Simulation summary

At the SevenNet-0 (machine-learned potential) level, Zr4B2SbS (P-6m2, No. 187) shows a G_VRH of 46.36 GPa, a Young's modulus (Voigt–Reuss–Hill average) of 123.8 GPa, an elastic tensor component C11 of 178.0 GPa, an elastic tensor component C12 of 97.64 GPa, an elastic tensor component C13 of 98.72 GPa and an elastic tensor component C33 of 180.1 GPa. According to SCAN+rVV10, Al4TeSeS2Br4 (P1, No. 1) has a directionally averaged hole effective mass (harmonic mean) of 1.253 m_0 and a ΔH_mix relative to Al2SeSBr2 (P-1) and Al2TeSBr2 (P-1) of 4.928 meV atom⁻¹. According to optB88-vdW, WRu5 (P-62m, No. 189) has a V/N of 14.3 Å^3/atom. According to PET-MAD-S 1.6+D3(BJ) (machine-learned potential), NaHgSbS4 (I-4, No. 82) has a V/N of 28.4 Å^3/atom. According to HSE, CsRbZn2I6 (Cm, No. 8) has a ΔEf of -1.21 eV per atom. At the GGA-PBEsol level, AuGaSe2 (C2) (remark: without LO-TO splitting) shows a highest phonon wavenumber at q = 0 (without LO–TO splitting) of 260 cm⁻¹. At the HSE level, GeCd2Zn3O6 (R3) shows a ΔEf of -1.27 eV per atom. At the GGA-PBEsol level, PbCdSSe (P3m1) shows an elastic tensor component C13 of 36.52 GPa, an elastic tensor component C33 of 75.04 GPa, an elastic tensor component C44 of 14.17 GPa, a ν (Hill average) of 0.350, a polycrystalline longitudinal elastic wave velocity vl of 3.299 km s⁻¹ and a transverse sound velocity vt of the polycrystalline aggregate of 1.584 km s⁻¹. At the MACE-MPA-0+D3(BJ) (machine-learned potential) level, TeAsI (P63mc, No. 186) shows a V/N of 31.4 Å^3/atom. At the DFT-LDA level, Pb2CdSn3S6 (C2/m, No. 12) (remark: doubtful: the gap is so narrow that the bands may be inverted) shows a directionally averaged hole effective mass (harmonic mean) of 0.142 m_0. According to GGA-PBEsol, Sr3Sc4O9 (R-3, No. 148) (remark: without LO-TO splitting) has a highest phonon wavenumber at q = 0 (without LO–TO splitting) of 744 cm⁻¹. At the MS2 level, LaYInAl (F-43m) shows a ΔEf of -0.49 eV per atom.